Simulation summary

Within RPBE + harmonic transition-state theory on rescaled r2SCAN geometries and vibrations, C diffusing interstitially in iridium(IV) oxide (space group P4_2/mnm) (C sitting on an O site, O displaced, slowest direction, in-plane (001)) (remark: not checked against measurements; most of the impurity would be trapped at vacancies, so a measured diffusivity would be lower) is found to have a log₁₀ D (D in m²/s) at 100 °C of -36.4, a log₁₀ D (D in m²/s) at 400 °C of -23.1, a log₁₀ D (D in m²/s) at 800 °C of -16.9, an Arrhenius activation energy E_a of diffusion at 400 °C of 2.21 eV and a base-10 logarithm of the Arrhenius prefactor for diffusion in m²/s at 400 °C of -6.5.
N migration by the interstitial mechanism in WSi2 (space group I4/mmm) (in the fastest direction, within the (001) plane) was studied in r2SCAN + harmonic transition-state theory (remark: not checked against measurements), where its log₁₀ D (D in m²/s) at 100 °C equals -18.8, its log₁₀ D (D in m²/s) at 400 °C equals -13.3, its log₁₀ D (D in m²/s) at 800 °C equals -10.8, its Arrhenius activation energy E_a of diffusion at 400 °C equals 0.90 eV and its base-10 logarithm of the Arrhenius prefactor for diffusion in m²/s at 400 °C equals -6.5.
Within RPBE + harmonic transition-state theory on rescaled r2SCAN geometries and vibrations, F diffusing interstitially in platinum dialuminide (space group Fm-3m) (remark: not checked against measurements; the lowest interstitial has a host atom off its site, which may take a high barrier to reach; in the undisturbed crystal it would dissolve less, bind to vacancies more strongly and perhaps move faster; an unconverged hop may be higher; reaching this path from the most stable site may cost more) is found to have a log₁₀ D (D in m²/s) at 100 °C of -16.0, a log₁₀ D (D in m²/s) at 400 °C of -12.2, a log₁₀ D (D in m²/s) at 800 °C of -10.4 and an Arrhenius activation energy E_a of diffusion at 400 °C of 0.64 eV.
He migration by the interstitial mechanism in TiAl (space group P4/mmm) (in the fastest direction, along [001]) was studied in PBEsol + harmonic transition-state theory on rescaled r2SCAN geometries and vibrations (remark: not checked against measurements; run without spin, though r2SCAN would give the crystal moments; most of the impurity would be trapped at vacancies, so a measured diffusivity would be lower), where its log₁₀ D (D in m²/s) at 100 °C equals -9.6, its log₁₀ D (D in m²/s) at 400 °C equals -8.2, its log₁₀ D (D in m²/s) at 800 °C equals -7.6, its Arrhenius activation energy E_a of diffusion at 400 °C equals 0.23 eV and its base-10 logarithm of the Arrhenius prefactor for diffusion in m²/s at 400 °C equals -6.5.
F migration by the interstitial mechanism in Ta2AlC (space group P63/mmc) (in the fastest direction, within the (001) plane) was studied in r2SCAN + harmonic transition-state theory (remark: not checked against measurements; one saddle of the network is mostly a move of host atoms, with an assumed prefactor), where its log₁₀ D (D in m²/s) at 100 °C equals -27.4, its log₁₀ D (D in m²/s) at 400 °C equals -18.1, its log₁₀ D (D in m²/s) at 800 °C equals -13.7, its Arrhenius activation energy E_a of diffusion at 400 °C equals 1.55 eV and its base-10 logarithm of the Arrhenius prefactor for diffusion in m²/s at 400 °C equals -6.4.
Within r2SCAN + harmonic transition-state theory, an extra S atom in amorphous Ru50Ta50 (mean over cells, no tunneling) (remark: not checked against measurements; the chain of hops may not join up in DFT; mostly host atoms move at a saddle, so the prefactor is poor; for H in metallic glasses such barriers are mostly above the measured ones; a learned potential made the glass; may be off by several orders of magnitude) is found to have a log10 diffusivity (m²/s, 25 °C) of -47.4, a log10 diffusivity (m²/s, 100 °C) of -39.3 and a log10 diffusivity (m²/s, 400 °C) of -24.8.
Ar diffusing interstitially in iridium monosilicide (space group Pnma) (kick-out path with Ar replacing lattice Si, fastest axis [010]) was studied in PBEsol + harmonic transition-state theory on rescaled r2SCAN geometries and vibrations (remark: not checked against measurements; the small cell strains the interstitial, raising its energy; the small cell strains the saddle, raising its energy; one saddle of the network is mostly a move of host atoms, with an assumed prefactor; a lower path may have been missed; most of the impurity would be trapped at vacancies, so a measured diffusivity would be lower), where its log₁₀ D (D in m²/s) at 100 °C equals -33.8, its log₁₀ D (D in m²/s) at 400 °C equals -22.0, its log₁₀ D (D in m²/s) at 800 °C equals -16.5, its Arrhenius activation energy E_a of diffusion at 400 °C equals 1.97 eV and its base-10 logarithm of the Arrhenius prefactor for diffusion in m²/s at 400 °C equals -7.2.
Within RPBE + harmonic transition-state theory on rescaled r2SCAN geometries and vibrations, Ar diffusing interstitially in zirconium disilicide (space group Cmcm) (parallel to [100], the direction of highest diffusivity, at equilibrium Ar replaces one Si and pushes it off its site) (remark: not checked against measurements; the small cell strains the saddle, raising its energy; one saddle of the network is mostly a move of host atoms, with an assumed prefactor; most of the impurity would be trapped at vacancies, so a measured diffusivity would be lower; reaching this path from the most stable site may cost more) is found to have a log₁₀ D (D in m²/s) at 100 °C of -16.5, a log₁₀ D (D in m²/s) at 400 °C of -12.3, a log₁₀ D (D in m²/s) at 800 °C of -10.4, an Arrhenius activation energy E_a of diffusion at 400 °C of 0.69 eV and a base-10 logarithm of the Arrhenius prefactor for diffusion in m²/s at 400 °C of -7.1.
Within r2SCAN + harmonic transition-state theory, S diffusing interstitially in pentatitanium trisilicide (space group P6_3/mcm) (direction of minimum diffusivity, lying in the (001) plane) (remark: not checked against measurements; a lower path may have been missed) is found to have a log₁₀ D (D in m²/s) at 100 °C of -89.3, a log₁₀ D (D in m²/s) at 400 °C of -51.6, a log₁₀ D (D in m²/s) at 800 °C of -34.1, an Arrhenius activation energy E_a of diffusion at 400 °C of 6.26 eV and a base-10 logarithm of the Arrhenius prefactor for diffusion in m²/s at 400 °C of -4.7.
Within PBEsol + harmonic transition-state theory on rescaled r2SCAN geometries and vibrations, Ar migration by the interstitial mechanism in RuO2 (space group P42/mnm) (in the slowest direction, within the (001) plane) (remark: not checked against measurements; run without spin, though r2SCAN would give the crystal moments; the small cell strains the interstitial, raising its energy; most of the impurity would be trapped at vacancies, so a measured diffusivity would be lower; reaching this path from the most stable site may cost more) is found to have a log₁₀ D (D in m²/s) at 100 °C of -26.2, a log₁₀ D (D in m²/s) at 400 °C of -17.7, a log₁₀ D (D in m²/s) at 800 °C of -13.7, an Arrhenius activation energy E_a of diffusion at 400 °C of 1.41 eV and a base-10 logarithm of the Arrhenius prefactor for diffusion in m²/s at 400 °C of -7.1.
H diffusing interstitially in Ta5N6 (space group P6_3/mcm) (over-barrier hopping only, along [001], where diffusion is fastest) was studied in PBEsol + harmonic transition-state theory on rescaled r2SCAN geometries and vibrations (remark: not checked against measurements; the real crystal is probably full of vacancies, unlike this ideal one; most of the impurity would be trapped at vacancies, so a measured diffusivity would be lower), where its log₁₀ D (D in m²/s) at 100 °C equals -21.6, its log₁₀ D (D in m²/s) at 400 °C equals -14.5, its log₁₀ D (D in m²/s) at 800 °C equals -11.2, its Arrhenius activation energy E_a of diffusion at 400 °C equals 1.18 eV and its base-10 logarithm of the Arrhenius prefactor for diffusion in m²/s at 400 °C equals -5.7.
P diffusing interstitially in moly disilicide (space group I4/mmm) (kick-out path with P replacing lattice Si, fastest axis [001]) was studied in PBEsol + harmonic transition-state theory on rescaled r2SCAN geometries and vibrations (remark: not checked against measurements; most of the impurity would be trapped at vacancies, so a measured diffusivity would be lower), where its log₁₀ D (D in m²/s) at 100 °C equals -24.8, its log₁₀ D (D in m²/s) at 400 °C equals -16.4, its log₁₀ D (D in m²/s) at 800 °C equals -12.5, its Arrhenius activation energy E_a of diffusion at 400 °C equals 1.40 eV and its base-10 logarithm of the Arrhenius prefactor for diffusion in m²/s at 400 °C equals -5.9.
Within RPBE + harmonic transition-state theory on rescaled r2SCAN geometries and vibrations, an additional O atom in a-TaB2 (averaged over structural models, excluding tunneling) (remark: not checked against measurements; a saddle's energy may be too low, if the glass itself settled; a most stable site has a host atom moved to another place, and a lower one may have been missed; one hop may have a higher saddle; an unconverged hop may be higher; for H in metallic glasses such barriers are mostly above the measured ones; a learned potential made the glass; may be off by several orders of magnitude) is found to have a log10 diffusivity (m²/s, 25 °C) of -54.9, a log10 diffusivity (m²/s, 100 °C) of -45.2 and a log10 diffusivity (m²/s, 400 °C) of -28.1.
an additional C atom in a-Al60Ti40 (averaged over structural models, excluding tunneling) was studied in r2SCAN + harmonic transition-state theory (remark: not checked against measurements; for H in metallic glasses such barriers are mostly above the measured ones; a learned potential made the glass; may be off by several orders of magnitude), where its log10 diffusivity (m²/s, 25 °C) equals -40.4, its log10 diffusivity (m²/s, 100 °C) equals -33.6 and its log10 diffusivity (m²/s, 400 °C) equals -21.5.
Within r2SCAN + harmonic transition-state theory, an additional Cl atom in a-Ti35Al15N50 (averaged over structural models, excluding tunneling) (remark: not checked against measurements; the glass itself settled at a site, which makes this unsure; the glass itself settled at a saddle, which makes this unsure; a cell of the glass isn't fully settled; the settled glass's own saddles weren't calculated, which makes the barrier unsure; a most stable site has a host atom moved to another place, and a lower one may have been missed; one hop may have a higher saddle; an unconverged hop may be higher; leaves out a cell with no converged saddle; for H in metallic glasses such barriers are mostly above the measured ones; a learned potential made the glass; may be off by several orders of magnitude) is found to have a log10 diffusivity (m²/s, 25 °C) of -76.9, a log10 diffusivity (m²/s, 100 °C) of -62.8 and a log10 diffusivity (m²/s, 400 °C) of -37.9.
Within PBEsol + harmonic transition-state theory on rescaled r2SCAN geometries and vibrations, an extra H atom in amorphous W64B20N16 (mean over cells, no tunneling) (remark: not checked against measurements; for H in metallic glasses such barriers are mostly above the measured ones; a learned potential made the glass; may be off by several orders of magnitude) is found to have a log10 diffusivity (m²/s, 25 °C) of -21.6, a log10 diffusivity (m²/s, 100 °C) of -18.6 and a log10 diffusivity (m²/s, 400 °C) of -13.1.
an extra Cl atom in amorphous Ta4N (mean over cells, no tunneling) was studied in r2SCAN + harmonic transition-state theory (remark: not checked against measurements; a most stable site has a host atom moved to another place, and a lower one may have been missed; for H in metallic glasses such barriers are mostly above the measured ones; a learned potential made the glass; may be off by several orders of magnitude), where its log10 diffusivity (m²/s, 25 °C) equals -57.5, its log10 diffusivity (m²/s, 100 °C) equals -47.4 and its log10 diffusivity (m²/s, 400 °C) equals -29.3.
Br diffusing interstitially in titanium disilicide (space group Cmcm) (Br replacing Si at rest, the Si atom expelled, D along [010] (slowest direction)) was studied in r2SCAN + harmonic transition-state theory (remark: not checked against measurements; the lowest interstitial has a host atom off its site, which may take a high barrier to reach; the small cell strains the saddle, raising its energy; the barrier for three-dimensional diffusion is at rougher settings; one hop wasn't confirmed by a DFT saddle, so a barrier may be higher; a lower path may have been missed; most of the impurity would be trapped at vacancies, so a measured diffusivity would be lower; reaching this path from the most stable site may cost more), where its log₁₀ D (D in m²/s) at 100 °C equals -35.6, its log₁₀ D (D in m²/s) at 400 °C equals -22.8, its log₁₀ D (D in m²/s) at 800 °C equals -16.9, its Arrhenius activation energy E_a of diffusion at 400 °C equals 2.12 eV and its base-10 logarithm of the Arrhenius prefactor for diffusion in m²/s at 400 °C equals -6.9.
Within r2SCAN+rVV10 + harmonic transition-state theory on rescaled r2SCAN geometries and vibrations, F diffusing interstitially in tantalum diboride (space group P6/mmm) (fast-diffusion direction, parallel to the (001) plane) (remark: not checked against measurements; the real crystal is probably full of vacancies, unlike this ideal one; most of the impurity would be trapped at vacancies, so a measured diffusivity would be lower) is found to have a log₁₀ D (D in m²/s) at 100 °C of -11.8, a log₁₀ D (D in m²/s) at 400 °C of -9.7, a log₁₀ D (D in m²/s) at 800 °C of -8.6, an Arrhenius activation energy E_a of diffusion at 400 °C of 0.36 eV and a base-10 logarithm of the Arrhenius prefactor for diffusion in m²/s at 400 °C of -6.9.
Within RPBE + harmonic transition-state theory, S diffusing interstitially in cobalt metal (space group P6_3/mmc) (FM, slowest diffusion direction, parallel to the [001] axis) (remark: not checked against measurements; most of the impurity would be trapped at vacancies, so a measured diffusivity would be lower) is found to have a log₁₀ D (D in m²/s) at 100 °C of -18.1, a log₁₀ D (D in m²/s) at 400 °C of -13.3, a log₁₀ D (D in m²/s) at 800 °C of -11.1, an Arrhenius activation energy E_a of diffusion at 400 °C of 0.80 eV and a base-10 logarithm of the Arrhenius prefactor for diffusion in m²/s at 400 °C of -7.3.
an additional F atom in a-W2C (averaged over structural models, excluding tunneling) was studied in PBEsol + harmonic transition-state theory on rescaled r2SCAN geometries and vibrations (remark: not checked against measurements; the glass itself settled at a site, which makes this unsure; a most stable site has a host atom moved to another place, and a lower one may have been missed; the search's rougher settings may have chosen the wrong site or path; the chain of hops may not join up in DFT; an unconverged hop may be higher; for H in metallic glasses such barriers are mostly above the measured ones; a learned potential made the glass; may be off by several orders of magnitude), where its log10 diffusivity (m²/s, 25 °C) equals -53.7, its log10 diffusivity (m²/s, 100 °C) equals -44.3 and its log10 diffusivity (m²/s, 400 °C) equals -27.6.
Within r2SCAN + harmonic transition-state theory, P diffusing interstitially in dititanium nitride (space group P4_2/mnm) (parallel to [001], the direction of highest diffusivity, at equilibrium P replaces one N and pushes it off its site) (remark: not checked against measurements; the lowest interstitial has a host atom off its site, which may take a high barrier to reach; in the undisturbed crystal it would dissolve less, bind to vacancies more strongly and perhaps move faster; one saddle of the network is mostly a move of host atoms, with an assumed prefactor; a lower path may have been missed; reaching this path from the most stable site may cost more) is found to have a log₁₀ D (D in m²/s) at 100 °C of -17.3, a log₁₀ D (D in m²/s) at 400 °C of -13.1, a log₁₀ D (D in m²/s) at 800 °C of -11.1, an Arrhenius activation energy E_a of diffusion at 400 °C of 0.70 eV and a base-10 logarithm of the Arrhenius prefactor for diffusion in m²/s at 400 °C of -7.8.
F migration by the interstitial mechanism in Nb2N (space group P-31m) (in the slowest direction, along [001]) was studied in RPBE + harmonic transition-state theory on rescaled r2SCAN geometries and vibrations (remark: not checked against measurements; the barrier for three-dimensional diffusion is at rougher settings; one hop wasn't confirmed by a DFT saddle, so a barrier may be higher), where its log₁₀ D (D in m²/s) at 100 °C equals -23.0, its log₁₀ D (D in m²/s) at 400 °C equals -15.7, its log₁₀ D (D in m²/s) at 800 °C equals -12.3, its Arrhenius activation energy E_a of diffusion at 400 °C equals 1.21 eV and its base-10 logarithm of the Arrhenius prefactor for diffusion in m²/s at 400 °C equals -6.6.
N diffusing interstitially in titanium diboride (space group P6/mmm) (along [001], the fastest diffusion direction) was studied in r2SCAN + harmonic transition-state theory (remark: not checked against measurements; one hop wasn't confirmed by a DFT saddle, so a barrier may be higher; most of the impurity would be trapped at vacancies, so a measured diffusivity would be lower; reaching this path from the most stable site may cost more), where its log₁₀ D (D in m²/s) at 100 °C equals -12.2, its log₁₀ D (D in m²/s) at 400 °C equals -10.0, its log₁₀ D (D in m²/s) at 800 °C equals -9.0, its Arrhenius activation energy E_a of diffusion at 400 °C equals 0.36 eV and its base-10 logarithm of the Arrhenius prefactor for diffusion in m²/s at 400 °C equals -7.3.
C migration by the interstitial mechanism in Ti2AlN (space group P63/mmc) (at rest C takes a site of N and pushes that atom out, in the fastest direction, within the (001) plane) was studied in r2SCAN + harmonic transition-state theory (remark: not checked against measurements; the lowest interstitial has a host atom off its site, which may take a high barrier to reach; in the undisturbed crystal it would dissolve less, bind to vacancies more strongly and perhaps move faster; reaching this path from the most stable site may cost more), where its log₁₀ D (D in m²/s) at 100 °C equals -31.6, its log₁₀ D (D in m²/s) at 400 °C equals -20.5, its log₁₀ D (D in m²/s) at 800 °C equals -15.3, its Arrhenius activation energy E_a of diffusion at 400 °C equals 1.86 eV and its base-10 logarithm of the Arrhenius prefactor for diffusion in m²/s at 400 °C equals -6.6.
Within PBEsol + harmonic transition-state theory on rescaled r2SCAN geometries and vibrations, C diffusing interstitially in rhodium monosilicide (space group Pnma) (direction of minimum diffusion coefficient: [010]) (remark: not checked against measurements) is found to have a log₁₀ D (D in m²/s) at 100 °C of -22.3, a log₁₀ D (D in m²/s) at 400 °C of -15.2, a log₁₀ D (D in m²/s) at 800 °C of -11.9, an Arrhenius activation energy E_a of diffusion at 400 °C of 1.18 eV and a base-10 logarithm of the Arrhenius prefactor for diffusion in m²/s at 400 °C of -6.3.
C diffusing interstitially in Mo3Al (space group Pm-3n) was studied in r2SCAN+rVV10 + harmonic transition-state theory on rescaled r2SCAN geometries and vibrations (remark: not checked against measurements), where its log₁₀ D (D in m²/s) at 100 °C equals -15.3, its log₁₀ D (D in m²/s) at 400 °C equals -11.6, its log₁₀ D (D in m²/s) at 800 °C equals -9.8, its Arrhenius activation energy E_a of diffusion at 400 °C equals 0.63 eV and its base-10 logarithm of the Arrhenius prefactor for diffusion in m²/s at 400 °C equals -6.8.
Within r2SCAN+rVV10 + harmonic transition-state theory on rescaled r2SCAN geometries and vibrations, B diffusing interstitially in molybdenum monophosphide (space group P-6m2) (along [001], the fastest diffusion direction) (remark: not checked against measurements; most of the impurity would be trapped at vacancies, so a measured diffusivity would be lower) is found to have a log₁₀ D (D in m²/s) at 100 °C of -17.6, a log₁₀ D (D in m²/s) at 400 °C of -12.6, a log₁₀ D (D in m²/s) at 800 °C of -10.2, an Arrhenius activation energy E_a of diffusion at 400 °C of 0.84 eV and a base-10 logarithm of the Arrhenius prefactor for diffusion in m²/s at 400 °C of -6.3.
Within PBEsol + harmonic transition-state theory on rescaled r2SCAN geometries and vibrations, an additional F atom in a-Ta2N (averaged over structural models, excluding tunneling) (remark: not checked against measurements; a cell of the glass isn't fully settled; the settled glass's own saddles weren't calculated, which makes the barrier unsure; a most stable site has a host atom moved to another place, and a lower one may have been missed; a site's energy may be too low, if the glass itself settled; for H in metallic glasses such barriers are mostly above the measured ones; a learned potential made the glass; may be off by several orders of magnitude) is found to have a log10 diffusivity (m²/s, 25 °C) of -55.6 and a log10 diffusivity (m²/s, 100 °C) of -45.8.
Within r2SCAN + harmonic transition-state theory, an additional O atom in a-Ti35Si22N43 (averaged over structural models, excluding tunneling) (remark: not checked against measurements; mostly host atoms move at a saddle, so the prefactor is poor; a most stable site has a host atom moved to another place, and a lower one may have been missed; a site's energy may be too low, if the glass itself settled; a cell of the glass isn't fully settled; the settled glass's own saddles weren't calculated, which makes the barrier unsure; for H in metallic glasses such barriers are mostly above the measured ones; a learned potential made the glass; may be off by several orders of magnitude) is found to have a log10 diffusivity (m²/s, 25 °C) of -47.3, a log10 diffusivity (m²/s, 100 °C) of -39.2 and a log10 diffusivity (m²/s, 400 °C) of -24.6.
an extra F atom in amorphous Ti35Si22N43 (mean over cells, no tunneling) was studied in PBEsol + harmonic transition-state theory on rescaled r2SCAN geometries and vibrations (remark: not checked against measurements; the glass itself settled at a site, which makes this unsure; a site's energy may be too low, if the glass itself settled; a most stable site has a host atom moved to another place, and a lower one may have been missed; for H in metallic glasses such barriers are mostly above the measured ones; a learned potential made the glass; may be off by several orders of magnitude), where its log10 diffusivity (m²/s, 25 °C) equals -49.0 and its log10 diffusivity (m²/s, 100 °C) equals -40.5.